| Compound | Symmetry | Method | Bulk modulus [GPa] |
|---|---|---|---|
| WRb2ClBr5 | I4mm | DFT-PBEsol | 14 |
| SnGeTe3 | P-31m | BEEF-vdW | 18 |